[DFT-r2SCAN] Sc4AsTe3 (space group Cmmm), neutral Te vacancy: change of the net moment by a vacancy = 0.00 μB
[DFT-HSE06] hexagonal Ba₃YB₉O₁₈ (space group P6₃/m): computed least direct gap = 7.41 eV
[DFT-r2SCAN] cubic Ta₃Zn₃C (space group Fd3̄m): formation energy = -0.4 eV per atom
[DFT-r2SCAN] orthorhombic Y₂CoC (space group Cmcm): formation energy = -0.2 eV per atom
[r²SCAN+rVV10] Mg2VN3 (space group Cmc21), (100) surface: ionization potential = 4.4 eV
[DFT-HSE06] monoclinic Gd₂ZrO₅ (space group P2₁/c): computed band gap = 5.5 eV
[r²SCANh] Be7Cd8ZnSi16As32 (space group I-4): net magnetic moment = 0.0 μB per atom
[DFT-r2SCAN] tetragonal Y₄UPd₁₅ (space group P4/mmm): volume = 17 Å³ per atom